DFT results

According to r2SCAN+rVV10, a single Fe adatom at an A step (with a square microfacet) of Cu(111) has a distance to the nearest Cu atom (at the step's foot) of 2.42 Å, a Bader charge (at the step's foot) of 0.39 e and a magnitude of its Hirshfeld spin moment (at the step's foot) of 3.35 μB.